DFT results

According to RPBE//rev-vdW-DF2, the reaction 5/2 HfSi(s) + SiHCl3(g) → 7/4 HfSi2(s) + 3/4 HfCl4(g) + 1/2 H2(g) (remark: this method missed its lab check, putting depositions too far uphill) has an electronic reaction energy of -0.88 eV, a reaction free energy with each gas at 1 bar (200 °C) of -1.08 eV, a reaction free energy with each gas at 1 bar (300 °C) of -1.11 eV and a reaction free energy with each gas at 1 bar (400 °C) of -1.15 eV.

According to r2SCAN with semicore states, a Zn atom (bonded to 4 O at 1.92 to 2.08 Å) in a-In–Ga–Zn–O with cation ratio In:Ga:Zn = 1:3:6 (defect-free quenched configuration #6) (remark: such values missed their lab check; a learned potential made the glass) has a quadrupole coupling C_Q of ⁶⁷Zn of -25.1 MHz.

According to PBEsol, the band of the antisymmetric Hf-O stretch of O bonded to Hf and three La (mixed with the antisymmetric La-O stretch of O bonded to Hf and three La; one mode per cell) at the reacting site after the step O-H* + O-HfCl3* → (O)2HfCl2* + HCl (earlier: HfCl4 binds at O-H and loses Cl as HCl) on hydroxylated hexagonal La2O3(0001) with 10.0 × 10¹⁴ OH per cm² (cell area 1.2 nm²) (remark: not checked against measurements; one of several forms of this termination; the product may have lower forms; less sure, as it couples to atoms that were held; rough, from few k-points) has an infrared intensity (per cell, summed over both in-plane directions) of 800 km/mol.

According to HSE06, a defect pair of a P vacancy and H in an interstitial position in zinc-blende gallium phosphide [F-43m, No. 216] (charge -1, spin 1/2, about Cs symmetry, nucleus: P with 4 Ga at 2.35 to 2.40 Å, 2.4 Å from the atom with the most spin) has a net spin on the atom (in its Voronoi cell) of 0.075 electrons, a net s spin on the atom (in its PAW sphere) of 0.010 electrons, a net p spin on the atom (in its PAW sphere) of 0.029 electrons and a net d spin on the atom (in its PAW sphere) of 0.004 electrons.

According to ωB97X-D3(BJ), the product complex of the vapor-phase ligand redistribution RuH2Cl2 + AlH3 → RuH3Cl + AlH2Cl (in the S = 1 spin state) has a net spin population on the first reactant's atoms of 1.88.

At the r2SCAN+rVV10 level, an O vacancy near the interface of amorphous SiO2 on β-Ga2O3(-201) (5.1 Å into the amorphous SiO2 from interface 1, total charge 0, reaction: Si-Si + H2O → Si-OH + H-Si) (remark: one path at one site in one model; an end point may not be fully relaxed; the path dips below its end; not checked against measurements) shows an energy of the final state relative to the neutral site alone and H2O in the gas of -1.38 eV.

According to PBEsol, a 2-atom Re cluster on bare β-Mo2N(001) (remark: the same calculation in r2SCAN+rVV10 missed its lab check; reactions weren't searched for, so a lower one may exist) has an energy of a form that breaks surface bonds, relative to the lowest intact form of -1.47 eV.

At the r2SCAN level, a Ca atom occupying an In lattice site in InAlP2 [P-4m2, No. 115] shows a distance from the Ca atom to its nearest neighbour, P (charge 0) of 2.73 Å, a displacement of the Ca atom from the lattice site (charge 0) of 0.16 Å, a distance from the Ca atom to its nearest neighbour, P (charge -1) of 2.71 Å and a displacement of the Ca atom from the lattice site (charge -1) of 0.01 Å.

According to RPBE//rev-vdW-DF2, the reaction Rh(CH2CHCH2)(CO)2* → Rh(CO)2* + CH2CHCH2* on Si-terminated MnP-type RhSi(011) (axes b < a < c) precovered with 20.2 Rh per nm² (surface cell area 1.58 nm²) (remark: the surface itself rearranges; the top lies below the separated reactants or products) has an energy of the transition state relative to the gas-phase reactant of -2.59 eV and an energy of the transition state less that on the clean surface, both relative to the gas of -1.41 eV.

At the HSE06 on r2SCAN+rVV10 geometries level, antipolar orthorhombic (Pbca) Hf0.5Zr0.5O2 with Ca on 6.25% of the cation sites and compensating vacancies on 3.12% of the O sites (clamped to the polar phase's (111) plane at 0% biaxial strain, in its own lowest orientation, one quasi-random Hf15Zr15Ca2O62 cell) (remark: not checked against measurements) shows a calculated band gap (counting any defect levels) of 5.29 eV.

At the r2SCAN on r2SCAN+rVV10 geometries level, a Hf atom (bonded to 3 N and 5 C) of intact adsorbed HfCp(NMe2)3 on pristine Pt(111) (surface coverage 0.94 nm⁻²) shows a Bader charge of Hf (ground state) of 2.24 e, a Bader charge of Hf (with the core hole, counting its charge) of 2.03 e and an adsorbate's gain of Bader electrons with the core hole (which overstates the charge transfer) of 0.93.

According to ωB97X-D3(BJ), gaseous NbCl5(thf)⁻ (doublet, anion of: pentachloro(tetrahydrofuran)niobium) has a zero-point energy of 3.429 eV.

At the PBEsol level, perovskite-type SrZrO3 in which tin replaces 2 of the zirconium atoms in 8 formula units (unstressed P21/m structure, one quasi-random configuration, a ≤ b ≤ c in pseudocubic notation) (remark: the same calculation in PBEsol on the r2SCAN+rVV10 structure missed its lab check) shows an optical permittivity along a of 4.54, an optical permittivity along b of 4.58 and an optical permittivity along c of 4.58.

According to HSE06, a complex of hydrogen with germanium-site phosphorus close to where GeO2 meets (001)-oriented Ge (located in Ge, interface 1 at a distance of 3.6 Å) (remark: one site in one model) has a net spin moment (charge state +2) of 0.00 μB.

According to HISS, near-interfacial O-site C in a heterostructure of amorphous Al2O3 on bixbyite-phase In2O3(001) (2.5 Å inside the bixbyite In2O3 layer, measured from interface 1) (remark: one site in one model; a metastable level in HSE06; the defect moves or rebonds away from this site; includes a wider rearrangement of the stack; an unsure charge correction; the same calculation in HSE06 missed its lab check) has a transition level above valence band of bixbyite In2O3 (+6/+4) of 2.75 eV.

At the DD-PBE0 level, interstitial H in amorphous In-W oxide (In:W = 5:1) (165-atom sample no. 3, Fermi level at the conduction band minimum, against ½H2) (remark: a learned potential made the glass; not checked against measurements) shows a formation energy at the most stable site (charge +1) of -0.39 eV, a formation energy at the most stable site (charge -1, counting only the hydride at -1) of 0.03 eV and a formation energy at the most stable site (charge -1, as a hydroxyl beside two trapped electrons) of -0.95 eV.

According to r2SCAN, a Ga atom (bonded to 4 O; 2.88 Å from the defect) at an O vacancy (charge 0; the missing O was bonded to 2 Ga and 1 Zn; nearest metals Ga at 1.5 Å, Ga at 1.5 Å, Zn at 2.0 Å, Ga at 2.9 Å and Zn at 3.5 Å) in a-In–Ga–Zn–O with cation ratio In:Ga:Zn = 1:3:2 (remark: such values missed their lab check; a learned potential made the glass) has a quadrupole coupling C_Q of ⁷¹Ga of 23.7 MHz and a field-gradient asymmetry η of 0.67.

According to r2SCAN, a defect pair of a La atom occupying a Zr lattice site and H in an interstitial position in zircon (ZrSiO4) (in the q = 0 charge state) has a Bader charge of O (one atom 1.3 Å from the defect's centre) of -1.49 e, a Bader charge of O (one atom 1.9 Å from the defect's centre) of -1.50 e, a Bader charge of Si (one atom 2.3 Å from the defect's centre) of 3.18 e, a Bader charge of O (mean over 2 atoms 2.3 Å from the defect's centre) of -1.50 e, a Bader charge of Si (one atom 2.9 Å from the defect's centre) of 3.18 e and a Bader charge of O (mean over 2 atoms 3.0 Å from the defect's centre) of -1.50 e.

According to LAK ΔSCF on r2SCAN geometries, a Hf atom (bonded to 5 O at 1.98 to 2.24 Å and 2 Pt at 3.03 to 3.06 Å; 3.6 Å from the defect's centre; 3.0 Å into the monoclinic HfO2(010) from the electrode's outer plane) at C on O's site (1.3 Å outside the electrode's outer plane) in a stack of monoclinic HfO2(010) between Pt(111) electrodes (remark: atoms' shifts narrowly missed their lab check; one small model of the interface; atoms move off their sites; the oxide's binding energies are probably too high) has a difference of the Hf 4f binding energy from that of gaseous HfF4 (the solid's counted from the Fermi level, and the gas's from the vacuum level) of -8.89 eV.

At the HSE06 level, a defect pair of a S atom occupying an O lattice site and F in an interstitial position in alpha-quartz silica [P3221, No. 154] (charge 0, spin 1/2, about C1 symmetry, nucleus: S with 1 Si at 2.09 Å, part of the defect and with the most spin) shows a quadrupole coupling eQVzz/h of ³³S of -39.4 MHz, a field-gradient asymmetry η of 0.79, a net spin on the atom (in its Voronoi cell) of 0.829 electrons, a net s spin on the atom (in its PAW sphere) of 0.016 electrons, a net p spin on the atom (in its PAW sphere) of 0.514 electrons and a net d spin on the atom (in its PAW sphere) of 0.002 electrons.

At the DD-PBE0 on HSE06 geometries level, a substitutional Bi atom in diamond cubic silicon [Fd-3m, No. 227] (charge 0, spin 1/2, about Td symmetry, nucleus: Si with 4 Si at 2.35 to 2.36 Å, 5.78 Å from the atom with the most spin, mean of 12 alike) (remark: the cell is far too small for this state) shows a net spin on the atom (in its Voronoi cell) of 0.004 electrons.

At the RPBE//rev-vdW-DF2 level, NH2 on C6H6/Mo(321) at a precoverage of 1.2 C6H6/nm² (surface cell area 1.67 nm²) (remark: the same calculation in rev-vdW-DF2 missed its lab check on clean surfaces) shows a formation energy (against NH3(g) and H2(g)) of -1.25 eV.

At the rev-vdW-DF2 level, the reaction HfF4(g) + 1/2 H2(g) + NH3(g) → HfN(s) + 4 HF(g) (remark: this method missed its lab check, putting depositions too far uphill) shows an electronic reaction energy of 3.54 eV, a reaction free energy with each gas at 1 bar (200 °C) of 2.70 eV, a reaction free energy with each gas at 1 bar (300 °C) of 2.53 eV and a reaction free energy with each gas at 1 bar (400 °C) of 2.36 eV.

At the rev-vdW-DF2 level, the reaction Ir(cod)(Cp)* + O* → Ir(cod)* + cyclo[CH(O)CHCHCHCH]* on Ir(211) (cod: 1,5-cyclooctadiene) (remark: this method puts whole depositions too far uphill; an adsorbate's ring lies on the surface, and has nearly left its metal) shows a reaction energy (each species adsorbed separately) of -1.01 eV.

According to r2SCAN, boron arsenide (BAs) [F-43m, No. 216] (strained along the (110) plane normal, no lateral cell relaxation) has a true tensile stress (at 18% tensile strain) of 31.9 GPa, a true tensile stress (at 21% tensile strain) of 33.2 GPa, a true tensile stress (at 24% tensile strain) of 33.7 GPa, a true tensile stress (at 27% tensile strain) of 33.4 GPa and a true tensile stress (at 30% tensile strain) of 32.5 GPa.

At the r2SCAN level, an O atom (bonded to 1 In, 1 Ga and 1 Zn; 3.71 Å from the defect) at interstitial H (charge -1; as a hydroxyl; nearest metals Ga at 2.5 Å, Ga at 2.7 Å, In at 2.7 Å, In at 2.7 Å and Zn at 2.8 Å) in a-In–Ga–Zn–O with cation ratio In:Ga:Zn = 1:4:1 (remark: such values missed their lab check; a learned potential made the glass; metals trap two of the electrons, and in HSE06 such forms are almost never as stable as charge +1; includes a lasting rearrangement of the glass) shows a quadrupole coupling C_Q of ¹⁷O of 5.00 MHz and a field-gradient asymmetry η of 0.28.

According to LAK on r2SCAN geometries, AlSb (F-43m) with Si on 3.12% of the Al sites (5.4×10²⁰ cm⁻³) (periodic array of neutral dopants, at the undoped r2SCAN+rVV10 lattice, no spin-orbit coupling) (remark: not checked against measurements; its carriers are neither clearly free nor bound) has an energy of the conduction valley at L relative to the band edge (undoped host) of 0.216 eV and an energy of the conduction valley at Γ relative to the band edge (undoped host) of 0.706 eV.

According to r2SCAN+rVV10, the reaction Y-O + H2 → Y-H + H-O of one molecule with one Y-O bond in Y2O3 glass (at a 2.28 Å bond chosen for low product energy, attacked Y: 6 O, leaving O: 4 Y at 89°, 100° and 134° to the bond) (remark: barely checked against measurements; a learned potential made the glass; other bonds change too; probably about 0.2 eV too low, to judge by coupled cluster on molecules; the search is unsure in glasses with a metal; the attacked bond doesn't fully break) has a transition-state energy (relative to the free gas and the empty glass) of 0.56 eV and an activation barrier (from the molecule's lowest state beside the bond) of 0.32 eV.

At the r2SCAN level, a Zn atom (bonded to 4 O; 3.97 Å from the defect) at an O vacancy holding one H (charge +1; as H on metal; the missing O was bonded to 3 In; nearest metals In at 2.0 Å, In at 2.3 Å, In at 2.4 Å, In at 3.1 Å and In at 3.2 Å) in amorphous indium-zinc oxide (2:1 In:Zn) (remark: such values missed their lab check; a learned potential made the glass; the structure isn't a minimum in HSE06) shows a quadrupole coupling C_Q of ⁶⁷Zn of -12.0 MHz and a field-gradient asymmetry η of 0.47.

According to HISS + one-dimensional multiphonon theory with HSE06 coupling, interstitial H in zinc-blende ZnS [F-43m] (net spin 0 μB at charge +1 and 1 μB at charge 0) (remark: a lower electronic state was found; one charge is never the lowest (negative U); one vibration describes it poorly; from an extrapolated curve; other routes probably dominate; such values missed their lab check badly, and real capture can be far faster) has a direct multiphonon capture cross-section at 300 K (electron capture at charge +1) of 2.4e-17 cm².

At the HSE06 on r2SCAN+rVV10 geometries level, t-HfO2 (space group P42/nmc) co-doped with 12.5% La and 6.25% Si on cation sites plus 3.12% compensating V_O per O site (unstressed, disorder represented by a single Hf26La4Si2O62 quasirandom cell) (remark: not checked against measurements; the tetragonal cell is distorted, and is tetragonal only on average) shows a calculated band gap (counting any defect levels) of 5.75 eV.

According to HSE06, a Pt atom occupying an Al lattice site in wurtzite aluminum nitride (charge +2, spin 1/2, about Cs symmetry, nucleus: Al with 4 N at 1.86 to 1.90 Å, 3.23 Å from the atom with the most spin, mean of 2 alike) (remark: the isotropic part lacks core polarization) has an isotropic ²⁷Al hyperfine coupling a of 2.66 MHz and an axial ²⁷Al hyperfine coupling b (A∥ = a + 2b) of 1.83 MHz.